Calculated properties

- NbTe2 (space group R3m): optPBE-vdW calculated E_gap 0.00 eV; vs expt.: NbTe2 (phase not stated): band gap 0 eV (metallic, no gap)
- AsNOTh2 (space group P3m1), +1.5% biaxial strain parallel to (0001), zero out-of-plane strain: PET-MAD-S 1.6 (machine-learned potential) total energy per atom referenced to zero strain 7.180 meV/atom, average in-plane stress (tensile positive) 3.720 GPa
- F2HTl (space group R-3m): vdW-DF3-opt2 E_f -1.74 eV/atom
- Al4NP2Sb (space group P-4m2), +1.6% biaxial strain in the (110) plane: SOGGA lowest Γ-point phonon frequency excluding acoustic modes (imaginary reported as negative) 53.22 1/cm
- Ti2AgCuAl2 (space group P-6m2): TM mean density of states in a window of roughly ±0.2 eV centred on EF 0.954 states/eV per atom
- wolframite-type O4ScTa, uniaxial [010] strain of -2%: r2SCAN+SOC total energy per atom referenced to zero strain 2.604 meV/atom, uniaxial stress (tension positive) -3.579 GPa
- GaAlAsSb (space group P3m1), -1.2% biaxial strain in the (0001) plane: HSE calculated E_gap 0.99 eV
- Br2Cd (space group Fm-3m): LAK E_f -1.00 eV/atom; vs expt.: Br2Cd (hexagonal): formation enthalpy -316.2 kJ/mol, or -1.092 eV/atom (298 K)
- Al2NiRh (space group P4/mmm): r²SCAN E_f -0.88 eV/atom
- rock-salt NZr, uniaxial [001] strain of -1.2%: revTPSS mean density of states in a window of roughly ±0.2 eV centred on EF 0.327 states/eV per atom, ⟨vF⟩ 10.26 10⁵ m/s, total energy per atom referenced to zero strain 3.262 meV/atom, uniaxial stress (tension positive) -7.081 GPa
- Mg2Na2PSb (space group P4mm): MGGAC calculated direct gap Eg,dir 1.903 eV
- In3Ga5Sb8 (space group I-4m2): MS2 mean atomic volume 30.7 Å3/atom
- CdI2-type I2V, +3% [1-100] uniaxial strain, lateral dimensions fixed: PBEsol+DMFT largest lasting magnetic moment of any d shell in the paramagnetic regime 3.025 Bohr magnetons, maximum short-time (τ = 0) d-shell moment 3.113 Bohr magnetons
- NbWV2Si4 (space group Pmm2), on the lattice of NbWTi2Si4: HISS mean density of states in a window of roughly ±0.2 eV centred on EF 0.367 states/eV per atom
- AsGeLa2Ni2 (space group P-6m2): HSE (remark: without LO-TO splitting) ω_max(Γ) 223 1/cm
- GeO8Sn3 (space group P-4m2), pressure: 2.5 GPa: HLE17 calculated direct gap Eg,dir 2.153 eV
- Co2Ge2Lu (space group I4/mmm), uniaxial [001] strain of -1.5%: HISS (remark: without LO-TO splitting) ω_max(Γ) 339 1/cm
- GaLaSe2 (space group P21): PET-OMAD-S (machine-learned potential) mean atomic volume 24.2 Å3/atom
- In2NiRh (space group Fm-3m): r²SCAN mean density of states in a window of roughly ±0.2 eV centred on EF 0.615 states/eV per atom, ⟨vF⟩ 5.553 10⁵ m/s, direction-averaged ωp 6.217 eV, product of resistivity and electron mean free path, averaged over directions 8.480 10⁻¹⁶ Ω m²
- CaAuSb (space group P63mc), -2.4% uniaxial strain along [1-100]: PET-OMat-S (machine-learned potential) (remark: without LO-TO splitting) ω_max(Γ) 190 1/cm
- AgIn (space group P63/mmc): PET-OMAD-S (machine-learned potential) mean atomic volume 22.2 Å3/atom
- HfMo6Nb (space group P4/mmm): LDA (VWN) mean density of states in a window of roughly ±0.2 eV centred on EF 0.612 states/eV per atom
- Al2LaPt3 (space group P6/mmm), [0001], [11-20] shear strain component = +6.75%: HSE calculated E_gap 0.00 eV
- Be4CN8Si3 (space group C2), -3.6% [001] uniaxial strain, lateral dimensions fixed: r²SCAN average nearest-neighbor distance 1.609 Å, shortest Be–neighbor distance in the first coordination shell 1.602 Å, distance from Be to its farthest first-shell neighbor 1.873 Å